Simulation summary

LuNaO2(001) (I41/amd), 10.1 Å thin film by PBE → mean nearest-neighbor separation 2.206 angstrom, slab thickness d between the centres of the outermost atoms 8.190 angstrom, smallest interatomic separation 2.100 angstrom
TiSc2SiO7(010) (Cm), 13.0 Å thin film by PBEsol → mean nearest-neighbor separation 1.773 angstrom, slab thickness d between the centres of the outermost atoms 11.98 angstrom, smallest interatomic separation 1.624 angstrom
BiNaSe2(001) (Fd-3m), 12.1 Å thin film by PBE → mean nearest-neighbor separation 2.867 angstrom, slab thickness d between the centres of the outermost atoms 9.222 angstrom, smallest interatomic separation 2.765 angstrom
ordered TaSe1.25S0.75, two-dimensional structure by PBEsol → mean nearest-neighbor separation 2.505 angstrom, vertical distance between the top and bottom atoms 3.473 angstrom, cell length a 6.763 angstrom, b-axis length 11.69 angstrom, average nearest-neighbor distance around Ta (CN = 6) 2.541 angstrom
CoPt, (001) film, about 9 Å thick ({10-10} on the underlying hexagonal axes), with Si for the outermost Pt by PBEsol → mean nearest-neighbor separation 2.434 angstrom, vertical distance between the top and bottom atoms 6.695 angstrom, nearest-neighbour distance from a substitution site to the rest of the slab 2.314 angstrom
orthorhombic CoTe2 (Pnnm), (001) surface, 7.8 Å film by PBE → mean nearest-neighbor separation 2.451 angstrom, slab thickness d between the centres of the outermost atoms 5.887 angstrom, smallest interatomic separation 2.399 angstrom
PtCoFe(11-20) (P3m1), 6.6 Å thin film by PBEsol → mean nearest-neighbor separation 2.396 angstrom, slab thickness d between the centres of the outermost atoms 5.305 angstrom, smallest interatomic separation 2.277 angstrom
rock salt MgSe(001), 8.2 Å thin film by r2SCAN → mean nearest-neighbor separation 2.674 angstrom, slab thickness d between the centres of the outermost atoms 5.614 angstrom, smallest interatomic separation 2.611 angstrom
CaZn2Ge2 (P4/nmm), (100) surface, 6.3 Å film by PBEsol → mean nearest-neighbor separation 2.629 angstrom, slab thickness d between the centres of the outermost atoms 4.657 angstrom, smallest interatomic separation 2.454 angstrom
TiScCN(11-20) (R3m), 6.2 Å thin film by PBE → mean nearest-neighbor separation 2.007 angstrom, slab thickness d between the centres of the outermost atoms 4.708 angstrom, smallest interatomic separation 1.960 angstrom
CoCuAl2 (P4/mmm), (110) surface, 10.2 Å film by PBE → mean nearest-neighbor separation 2.471 angstrom, slab thickness d between the centres of the outermost atoms 8.317 angstrom, smallest interatomic separation 2.392 angstrom
MgSrO2(001) (Pnma), 11.4 Å thin film by PBE → mean nearest-neighbor separation 2.101 angstrom, slab thickness d between the centres of the outermost atoms 9.811 angstrom, smallest interatomic separation 1.885 angstrom
MnCoAs2(100) (Pmn21), 5.2 Å thin film by PBE → mean nearest-neighbor separation 2.342 angstrom, slab thickness d between the centres of the outermost atoms 3.737 angstrom, smallest interatomic separation 2.264 angstrom
AlN, film, in (110) orientation,, around 11 angstroms thick, outermost aluminum swapped out for boron by PBEsol → mean nearest-neighbor separation 1.741 angstrom, vertical distance between the top and bottom atoms 8.702 angstrom, nearest-neighbour distance from a substitution site to the rest of the slab 1.485 angstrom
ordered In0.5Al0.5N(11-20) (P3m1), 9.8 Å thin film by LDA → mean nearest-neighbor separation 1.908 angstrom, slab thickness d between the centres of the outermost atoms 8.603 angstrom, smallest interatomic separation 1.798 angstrom
TiMgO3, film, in (0001) orientation,, around 9 angstroms thick, outermost titanium swapped out for germanium by PBE → mean nearest-neighbor separation 1.843 angstrom, vertical distance between the top and bottom atoms 7.153 angstrom, nearest-neighbour distance from a substitution site to the rest of the slab 1.707 angstrom
LiSbTe2 (P-3m1), (10-10) surface, 7.4 Å film by PBEsol → mean nearest-neighbor separation 2.844 angstrom, slab thickness d between the centres of the outermost atoms 6.059 angstrom, smallest interatomic separation 2.810 angstrom
alpha-GaF3(10-10), 4.3 Å thin film by PBEsol → mean nearest-neighbor separation 1.868 angstrom, slab thickness d between the centres of the outermost atoms 4.897 angstrom, smallest interatomic separation 1.776 angstrom
Ag2In5 (C2/m), (001) surface, 7.1 Å film by PBEsol → mean nearest-neighbor separation 2.922 angstrom, slab thickness d between the centres of the outermost atoms 6.374 angstrom, smallest interatomic separation 2.874 angstrom
Ni3Mg4(001) (C2/m), 16.0 Å thin film by r2SCAN → mean nearest-neighbor separation 2.465 angstrom, slab thickness d between the centres of the outermost atoms 14.30 angstrom, smallest interatomic separation 2.211 angstrom
ordered Mg0.25Zn0.75S(11-20) (P3m1), 9.6 Å thin film by PBEsol → mean nearest-neighbor separation 2.297 angstrom, slab thickness d between the centres of the outermost atoms 8.255 angstrom, smallest interatomic separation 2.235 angstrom
Ge3SSeTe(010) (Cm), 4.0 Å thin film by PBE → mean nearest-neighbor separation 2.537 angstrom, slab thickness d between the centres of the outermost atoms 2.777 angstrom, smallest interatomic separation 2.417 angstrom
B2 ZrRu(110), 6.9 Å thin film by PBEsol → mean nearest-neighbor separation 2.739 angstrom, slab thickness d between the centres of the outermost atoms 4.606 angstrom, smallest interatomic separation 2.677 angstrom
PbBr2 (P63mc), two-dimensional structure, N = 2 layers by rev-vdW-DF2 → mean nearest-neighbor separation 3.057 angstrom, vertical distance between the top and bottom atoms 9.760 angstrom, mean layer spacing 6.367 angstrom